DFT results

Compound	Case	Theory	Remark	Result
unsupported 12-cation-layer ZrO₂ (101) slab cleaved from the centrosymmetric orthorhombic Pbcn phase	5.0 x 5.6 x 5.2 Å reference cell for hkl, uncovered surfaces	r²SCAN+rVV10	not checked against measurements; the Pbcn crystal isn't quite a minimum; the film left that phase as it relaxed, and what it became depends on the search	mean cation Bader charge in cation layer 1 (counted from the surface, mean of both faces) 2.63 e; mean cation Bader charge in cation layer 2 (counted from the surface, mean of both faces) 2.64 e; mean cation Bader charge in cation layer 3 (counted from the surface, mean of both faces) 2.66 e; mean cation Bader charge in cation layer 4 (counted from the surface, mean of both faces) 2.66 e; mean cation Bader charge in cation layer 5 (counted from the surface, mean of both faces) 2.66 e; mean cation Bader charge in cation layer 6 (counted from the surface, mean of both faces) 2.66 e
vacuum-separated HfO₂ (011) slab containing 8 cation layers and constructed from the monoclinic structure (space group P21/c)	clean film held at -3% biaxial lattice strain	r²SCAN+rVV10	not checked against measurements	mean cation Bader charge in cation layer 1 (counted from the surface, mean of both faces) 2.57 e; mean cation Bader charge in cation layer 2 (counted from the surface, mean of both faces) 2.61 e; mean cation Bader charge in cation layer 3 (counted from the surface, mean of both faces) 2.64 e; mean cation Bader charge in cation layer 4 (counted from the surface, mean of both faces) 2.64 e
free-standing Hf₀.₅Zr₀.₅O₂ slab (parent phase: antipolar orthorhombic Pbca, orientation: (001), cation layers: 6)	indexed with a = 10.0 Å, b = 5.2 Å, c = 5.1 Å, alternating Hf/Zr layers, coverage of 2 H₂O per 53 Å² surface cell on each side	r²SCAN+rVV10	not checked against measurements	mean cation Bader charge in cation layer 1 (counted from the surface, mean of both faces) 2.65 e; mean cation Bader charge in cation layer 2 (counted from the surface, mean of both faces) 2.67 e; mean cation Bader charge in cation layer 3 (counted from the surface, mean of both faces) 2.67 e